DFT results

[Ti(C₆H₈N₃O₂)(OH)₃](aq) (distorted octahedral, singlet, ligand bound by 1 amine N, 1 carboxyl O and 1 ring N, protonated at ring N; ligand, in any protonation state: L-histidinate) was studied in B3LYP-D4/C-PCM with no outer waters, where its d(O–H) of the most positively charged hydrogen equals 0.968 Å, its vibrational ZPE equals 498.8 kJ/mol and its co-ordination number of the titanium centre equals 6. Within B3LYP-D4/C-PCM with no outer waters, [Mn(NH₃)(OH)(H₂O)₄]⁺ dissolved in water (spin-5/2 octahedral complex) is found to have a d(O–H) of the most positively charged hydrogen of 0.971 Å, a vibrational ZPE of 376.8 kJ/mol and a co-ordination number of the manganese centre of 6. Within B3LYP-D4/C-PCM with no outer waters, [SiF(OH)₃](aq) (tetrahedrally coordinated, S = 0 state) is found to have a d(O–H) of the most positively charged hydrogen of 0.970 Å, a vibrational ZPE of 117.2 kJ/mol and a co-ordination number of the silicon centre of 4. [Cu(C₄H₄NO₂)(H₂O)](aq) (linear, singlet, ligand bound by 1 amide N; ligand, in any protonation state: succinimidate) was studied in B3LYP-D4/C-PCM with no outer waters, where its d(O–H) of the most positively charged hydrogen equals 0.973 Å, its vibrational ZPE equals 275.5 kJ/mol and its co-ordination number of the copper centre equals 2. Within B3LYP-D4/C-PCM with no outer waters, the [Zn(C₂H₄N₄)(H₂O)₅]2+ cation in aqueous media (octahedral, singlet, ligand bound by 1 ring N, protonated at ring N; ligand, in any protonation state: 3-amino-1,2,4-triazole) is found to have a d(O–H) of the most positively charged hydrogen of 0.972 Å, a vibrational ZPE of 527.2 kJ/mol and a co-ordination number of the zinc centre of 6. Within B3LYP-D4/C-PCM with no outer waters, [ZrF(OH)₂(H₂O)₄]⁺ dissolved in water (pentagonal-bipyramidal geometry, singlet state) is found to have a d(O–H) of the most positively charged hydrogen of 0.971 Å, a vibrational ZPE of 326.3 kJ/mol and a co-ordination number of the zirconium centre of 7. Within B3LYP-D4/C-PCM with no outer waters, [BiF₄(H₂O)]- in aqueous media (distorted square pyramid, spin multiplicity 1) is found to have a d(O–H) of the most positively charged hydrogen of 0.971 Å, a vibrational ZPE of 73.9 kJ/mol and a co-ordination number of the bismuth centre of 5. Within B3LYP-D4/C-PCM with no outer waters, [Ru(C₄H₃O₆)(H₂O)₃](aq) (octahedral, doublet, ligand bound by 1 alcohol O and 2 carboxyl O, protonated at alcohol O; ligand, in any protonation state: L-tartrate) is found to have a d(O–H) of the most positively charged hydrogen of 0.972 Å, a vibrational ZPE of 412.0 kJ/mol and a co-ordination number of the ruthenium centre of 6.